Simulation summary

corundum (alumina), Hg dopant on an Al site (Hg_Al), charge +2, spin 1/2, about C1 symmetry, nucleus: Hg with 6 O at 2.00 to 2.18 Å, part of the defect, 2.18 Å from the atom with the most spin by DD-PBE0 on HSE06 geometries → net spin on the atom (in its Voronoi cell) 0.164 electrons
monoclinic HfO2 (space group P21/c), La on Hf's site next to La on Hf's site, charge -1, spin 1/2, about C1 symmetry, nucleus: Hf with 7 O at 2.05 to 2.24 Å, 2.15 Å from the atom with the most spin by PBEsol on HSE06 geometries (remark: this charge is never the stable one; the isotropic part lacks core polarization) → isotropic ¹⁷⁷Hf hyperfine coupling a -14.4 MHz, axial ¹⁷⁷Hf hyperfine coupling b (A∥ = a + 2b) -0.56 MHz
wurtzite GaN with Be on 4.17% of the cation sites and Ge on 4.17% of the cation sites, stress-free, one quasi-random Ga44Be2Ge2N48 cell by r2SCAN (remark: not checked against measurements) → electromechanical coupling kt² 1.2 %
gas-phase ligand exchange Rh(CH2CHCH2)3 + Al(N(CH3)2)3 → Rh(CH2CHCH2)2(N(CH3)2) + Al(CH2CHCH2)(N(CH3)2)2 by ωB97X-D3(BJ) → Rh-C distance (reacting bond in the first reactant) 2.13 Å, Rh-C Mayer bond order (reacting bond in the first reactant) 1.77, Hirshfeld charge on the Rh in the first reactant 0.39 e, Al-N distance (reacting bond in the second reactant) 1.78 Å, Al-N Mayer bond order (reacting bond in the second reactant) 1.11, Hirshfeld charge on the Al in the second reactant 0.58 e
CuAu-ordered Ga0.5Al0.5As, Nb dopant on a Ga site (Nb_Ga), alloy with ordered site occupancies by HSE06 → highest stable charge 1 e, lowest stable charge 0.00 e
Si–O bond scission in SiF3-OSi(OH)3, a molecular model of SiO2, via acidic hydrolysis with H3O⁺ in water, +1 explicit H2O, [etchant] = 1 M, associative route by LC-ωPBE-D3(BJ)/SMD//B3LYP-D4 (remark: this method missed its lab check; with so few waters the separated reactants lie too high, so the etchant seems too reactive) → Gibbs energy of the product complex relative to the separated reactants (25 °C) 57.2 kJ/mol
4H-silicon carbide, vanadium dopant on a Si site next to a C-site vacancy, on the hexagonal site of C and the quasi-cubic site of Si, magnetic moment 1 μB at charge +2 and 2 μB at charge +1, metastable configuration at charge +1 by DD-r2SCAN (remark: such values missed their lab check) → relaxation energy (charge +2, from the geometry of charge +1) 0.37 eV, Huang Rhys factor (charge +2, from the geometry of charge +1) 6.6, effective phonon energy (charge +2, along the +2/+1 configuration coordinate) 48 meV, relaxation energy (charge +1, from the geometry of charge +2) 0.40 eV, Huang Rhys factor (charge +1, from the geometry of charge +2) 7.2, effective phonon energy (charge +1, along the +2/+1 configuration coordinate) 48 meV
fourth intermediate in the aqueous cleavage of the Si-O bond of SiF3-OAl(OH)3⁻ (a cluster model of a silicate of Al) by H3PO4, 3 further explicit waters, etchant at 1 mol/L, associative path; at this point: adduct by ωB97M-V/SMD//B3LYP-D4 → Si-O Wiberg bond order (bond to the leaving group) 0.41, intrinsic atomic orbital charge on the central Si 1.95 e, intrinsic atomic orbital charge on the leaving O -0.86 e
amorphous multicomponent oxide with In, Ga and Zn cations in a mole ratio of 1:2:1, O atom (neighbours Ga at 1.93 Å (which has 5 O), Ga at 1.95 Å (4 O), Zn at 1.98 Å (4 O), Zn at 2.16 Å (5 O)), defect-free, melt-quenched sample 5, broadened by 1 eV, energy scale aligned to the experimental peak of ZnO by LAK with a full core hole on r2SCAN geometries (remark: such values missed their lab check; a learned potential made the glass) → onset of the O K-edge absorption (where the cross-section reaches 0.25 Mb) 532.53 eV, centroid of the O K-edge absorption (over 528 to 548 eV) 538.75 eV, peak energy of the O K-edge absorption (the only peak) 535.3 eV
second transition state in the aqueous cleavage of the Si-O bond of Si(CH3)(OH)2-OSiH3 (a cluster model of a low-k organosilicate) by water, 2 further explicit waters, in pure water, associative path; at this point: H transfer by ωB97M-V/SMD//B3LYP-D4 → Si-O Wiberg bond order (bond to the leaving group) 0.52, intrinsic atomic orbital charge on the central Si 1.78 e, intrinsic atomic orbital charge on the leaving O -1.04 e
Rh (rhodium) (space group Fm-3m, No. 225), Al-N pair (Al on Rh's site and interstitial N), 2.08 Å pair in a 108-site cell, 4 host atoms common to both first shells, N–Rh coordination number 5 by RPBE on rescaled r2SCAN geometries (remark: not checked against measurements) → binding energy (positive if they attract) -0.121 eV
second transition state in the aqueous oxidation of the Si-H bond of Si(OSiH3)3-H (a cluster model of silicon's native oxide) by H2SO5, 3 further explicit waters, etchant at 1 mol/L, its parts already together, multistep oxidation; at this point: H-O forms, Si-H breaks, O-O breaks and 2 H transfers by B3LYP-D4/C-PCM → Si-H distance (bond to the leaving group) 1.553 Å, magnitude of the imaginary frequency 473 cm-1
m-zirconia, Os dopant on a Zr site (Os_Zr), charge -3, spin 1/2, about C1 symmetry, nucleus: Os with 4 O at 1.97 to 2.09 Å and 1 Zr at 2.64 Å, part of the defect and with the most spin by DD-PBE0 on HSE06 geometries (remark: transition-metal guests' couplings missed their lab check; this charge is never the stable one; the orbital term is left out, and may be large; the isotropic part lacks core polarization) → axial ¹⁸⁹Os hyperfine coupling b (A∥ = a + 2b) -74.6 MHz
Ni3Si (trinickel silicide) (space group Pm-3m, No. 221), S trapped at a vacancy of Ni by PBEsol on rescaled r2SCAN geometries (remark: not checked against measurements; the small cell strains the interstitial, raising its energy) → log10 of the vacancies per host atom needed to trap half of the S (100 °C) -50.1, log10 of the vacancies per host atom needed to trap half of the S (400 °C) -28.2, log10 of the vacancies per host atom needed to trap half of the S (800 °C) -18.0
amorphous CaMgSi2O6, reaction Si-O + NH3 → Si-NH2 + H-O of one molecule with one Si-O bond, at one 1.65 Å bond picked for a low product, with the attacked Si bonded to 4 O, and the leaving O to 1 Si and 2 Mg at angles of 113° and 125° to the bond by r2SCAN+rVV10 (remark: this method missed its lab check on reaction energies; a learned potential made the glass; other bonds change too; the search is unsure in glasses with a metal) → reaction energy (from the free gas and the empty glass, negative if favourable) -0.10 eV
diffusion of the Si vacancy along the coincidence interface of Si-terminated CoSi2(111) with Ti(0001), matched at 7:12 surface cells, rotated by 10.9°, Ti strained by -2.2% and -2.2% by r2SCAN (remark: this method missed its lab check; an idealized interface; metastable, as the host can rebuild around the defect; the host has moments that may be an artifact; not relaxed in its magnetic state; the interface was relaxed in a higher electronic state) → migration barrier (along [-101]) 1.60 eV, migration barrier (along [1-21]) 1.60 eV, migration barrier in the easiest direction minus the bulk's -0.31 eV, migration barrier in the easiest direction minus the bulk's, plus the segregation energy -1.11 eV
gas-phase reaction TaMe5 → TaMe4 + Me by a collision-limit estimate on PBE0-D3(BJ) (remark: not checked against measurements) → log10 of an upper bound on the high-pressure rate constant in s⁻¹ (200 °C) -6.3, log10 of an upper bound on the high-pressure rate constant in s⁻¹ (300 °C) -1.9, log10 of an upper bound on the high-pressure rate constant in s⁻¹ (400 °C) 1.2
otherwise H-saturated Si(001)(2×1) containing SB steps without rebonding, reaction GaCl3(g) → GaCl2* + Cl* (dissociative adsorption) at two neighbouring atoms of a step's edge (bare Si and bare Si), surface supercell of 4.73 nm² by HSE06-D3(BJ)//r2SCAN+rVV10 (remark: r2SCAN+rVV10 missed its lab check on barriers; a barrierless path may exist; a higher saddle may lie on the way; a spin crossing wasn't calculated; the saddle covers only a later part of the step; the saddle covers only part of the step) → reverse barrier 0.46 eV
amorphous In-Ga oxide (In:Ga = 2:1), In atom (bonded to 6 O; 3.56 Å from the defect) at an O vacancy holding two H (charge 0; as two H on metals; the missing O was bonded to 2 In and 2 Ga; nearest metals In at 1.9 Å, Ga at 2.1 Å, In at 2.1 Å, Ga at 2.9 Å and Ga at 3.4 Å) by LAK on r2SCAN geometries (remark: such values missed their lab check, which had only other elements; a learned potential made the glass; includes a lasting rearrangement of the glass) → quadrupole coupling C_Q of ¹¹⁵In -209 MHz
beta-Ga2O3 (space group C2/m), Mg on Ga's site next to Zn on Ga's site, charge -1, spin 1/2, on the Ga site with 4 O at a mean 1.84 Å and the Ga site with 6 O at a mean 2.00 Å, about C1 symmetry, nucleus: Zn with 4 O at 1.89 to 1.99 Å, part of the defect, 1.99 Å from the atom with the most spin by DD-PBE0 on HSE06 geometries → quadrupole coupling eQVzz/h of ⁶⁷Zn 25.1 MHz, net spin on the atom (in its Voronoi cell) 0.004 electrons
reaction Si3H8* → SiH3SiH2* + SiH3* on Co/Si-terminated CoSi(100) precovered with 1.9 (EtCp) per nm², A = 1.56 nm² by harmonic transition-state theory on RPBE//rev-vdW-DF2 → log10 of the backward rate constant in s⁻¹ (300 °C, per site at unit coverages) 1.5, log10 of the reaction probability per collision from the gas (300 °C, if the layer doesn't block it) -0.8
Re_Mo in a-Mo2C, site-averaged by RPBE on r2SCAN geometries (remark: not checked against measurements; a learned potential made the glass; sites were chosen for an easy hop of the host's atom) → binding energy to a neighbouring Mo vacancy (positive if they attract) 0.05 eV, barrier to hop into a neighbouring Mo vacancy 1.15 eV, activation energy of the vacancy hop relative to Mo's own (barrier difference less binding) 0.28 eV
PdSi (space group Pnma), cleavage on the (001) plane, MnP-type structure, axes b < a < c, with a stepped cut in a cell of 6.56 × 6.56 Å at 116° by r2SCAN+rVV10 on r2SCAN geometries (remark: not checked against measurements) → relaxed work of separation (both faces together, for the lowest structure found in r2SCAN) 3.19 J/m²
near-surface S diffusion into the Si-terminated C54-TiSi2(111) slab, lattice constants a < b < c, 1.5 S per nm², inward diffusion, most stable site on the surface to most stable site up to 2.15 Å deep by BEEF-vdW on rescaled rev-vdW-DF2 geometries (remark: not checked against measurements; the clean surface is partly reconstructed; the saddle leads to a state with a displaced host atom) → overall barrier (without zero-point energy) 3.68 eV
OH-terminated α-cristobalite SiO2(101) with 4.9 single Si-OH groups per nm², band of the Si-O stretch of OH bonded to Si (mixed with the motion of the slab's own bonds; 3 modes per cell) at the reacting site after the step O-HfCl3* + HCOOH → O-HfCl2(O2CH)* + HCl (earlier: HfCl4 binds at O-H and loses Cl as HCl), simulation cell of 1.6 nm² by PBEsol (remark: not checked against measurements; another conformer than in r2SCAN+rVV10; the product may have lower forms; rough, from few k-points) → infrared intensity (per cell, summed over both in-plane directions) 260 km/mol
heavily Sn-doped γ-InSe (R3m), [Sn] = 5.3×10²⁰ cm⁻³ (3.12% of In sites), bulk layered crystal, periodic array of neutral dopants, site beside 3 Se and 1 In (in its layer's upper half, along z), at the undoped r2SCAN+rVV10 lattice, site symmetry m, no spin-orbit coupling by r2SCAN on r2SCAN+rVV10 geometries (remark: not checked against measurements; another form is close in energy, and other methods may prefer it; its carriers are neither clearly free nor bound) → band velocity relative to the undoped band's (corrected for the array's band folding, conduction band, at the level that one electron per dopant would reach) 0.97, spectral weight kept by the unfolded band (conduction band, at the level that one electron per dopant would reach) 90 %, share of the band on Sn (conduction band, at the level that one electron per dopant would reach) 3.7 %, share of the band on the replaced atom before doping (conduction band, at the level that one electron per dopant would reach) 1.3 %
clean tungsten (110) surface, reaction Me* → CH2* + H* (ligand's decomposition on a metal; following CH4 → Me* + H), surface supercell of 1.13 nm² by r2SCAN+rVV10 (remark: not checked against measurements) → reaction energy -0.37 eV, reaction energy (to the product, at the best site found) -0.52 eV
acetic acid adsorbed on bare diamond(100), with symmetric dimers (2×1), undissociated, 0.99 molecules/nm² by rev-vdW-DF2//r2SCAN+rVV10 (remark: the same calculation in r2SCAN+rVV10 missed its lab check; at best metastable, as a reacted form is lower in r2SCAN+rVV10) → adsorption energy (negative if bound) -1.87 eV
Al(acac)(CH3)2 adsorbed on Cu(111), acac: acetylacetonate by rev-vdW-DF2 (remark: this method missed its lab check on binding energies) → harmonic free energy of adsorption at 10 Pa (200 °C) 0.57 eV, harmonic free energy of adsorption at 10 Pa (300 °C) 0.83 eV, harmonic free energy of adsorption at 10 Pa (400 °C) 1.09 eV
amorphous multicomponent oxide with In, Ga and Zn cations in a mole ratio of 2:1:1, O atom (of a hydroxyl; neighbours Ga at 1.87 Å (which has 4 O), In at 2.17 Å (6 O); H at 0.983 Å; 0.98 Å from the defect) at interstitial H (charge +1; as a hydroxyl; nearest metals Ga at 2.3 Å, In at 2.6 Å, In at 2.8 Å, Ga at 3.1 Å and In at 3.2 Å), broadened by 1 eV, energy scale aligned to the experimental peak of ZnO by r2SCAN with a full core hole (remark: such values missed their lab check; a learned potential made the glass; includes a lasting rearrangement of the glass) → onset of the O K-edge absorption (where the cross-section reaches 0.25 Mb) 533.95 eV, centroid of the O K-edge absorption (over 528 to 548 eV) 539.41 eV, peak energy of the O K-edge absorption (the only peak) 537.1 eV
bond-breaking step Al(CH3)2ClI* → Al(CH3)ClI* + CH3* on the Al/Cu-terminated (101) slab of θ-CuAl2 by RPBE//rev-vdW-DF2 (remark: an earlier saddle may be higher) → activation barrier from the adsorbed reactant 0.69 eV
2H-aluminum nitride, B–Ge complex (B_Al–Ge_Al), charge 0, spin 1/2, about C1 symmetry, nucleus: Al with 4 N at 1.88 to 1.90 Å, 6.12 Å from the atom with the most spin by PBEsol on HSE06 geometries (remark: this charge is never the stable one) → quadrupole coupling eQVzz/h of ²⁷Al 2.13 MHz, net spin on the atom (in its Voronoi cell) 0.014 electrons